MnFeNi (I4mm, #107), (1 1 0) face, thickness t = 5.2 Å by DFT (PBE) (remark: not the ground state) -> magnetic moment per atom 2.42 μB/atom
VFe (Pm-3m, #221), (1 1 0) face, thickness t = 16.1 Å by DFT (PBEsol) -> magnetic moment per atom 0.24 μB/atom
TiCrI6 (R3, #146), free-standing 2D crystal, 2-layer stack by PBE+D3(BJ) -> magnetic moment per atom 0.50 μB/atom
NiAs-type CrTe (P63/mmc), (10-10) surface, 3.5 Å film by DFT (PBEsol) -> magnetic moment per atom 1.97 μB/atom
MnPS3 (C2/m), sheet, 1 layer by DFT-LDA (remark: not the ground state) -> magnetic moment per atom 1.00 μB/atom
CoAl (C2/m, #12), (0 0 1) face, thickness t = 3.9 Å by DFT (r2SCAN) -> magnetic moment per atom 0.62 μB/atom
MnBi2Te4 (R-3m, #166) by DFT-LDA -> magnetic moment per atom 0.71 μB/atom
CoCu3 (Pm-3m, #221) by revPBE -> magnetic moment per atom 0.30 μB/atom
FePdSnPb3 (C2, #5) by DFT (PBE) -> magnetic moment per atom 0.36 μB/atom
BaSrNiWO6 (F-43m) by DFT (PBEsol) -> magnetic moment per atom 0.20 μB/atom
FeCoNi (Imm2, #44), (1 0 0) face, thickness t = 4.9 Å by RPBE -> magnetic moment per atom 1.80 μB/atom
Co (Fm-3m, #225) by DFT (PBEsol) -> magnetic moment per atom 1.59 μB/atom [measured: saturation moment per atom 1.7 μB (fcc, approximate value)]
α-Fe, (1 1 0) face, thickness t = 9.8 Å by DFT (PBEsol) -> magnetic moment per atom 2.27 μB/atom
TiTa2NbO8 (Imm2), (010) surface, 10.3 Å film by HSE03 (remark: doubtful) -> magnetic moment per atom 0.15 μB/atom
VPt3 (Pm-3m) by DFT (r2SCAN) -> magnetic moment per atom 0.33 μB/atom [measured: saturation moment per atom 0.0253 μB (Cu3Au type, atomically ordered)]
half-Heusler ErNiSb by DFT (PBEsol) -> magnetic moment per atom 0.94 μB/atom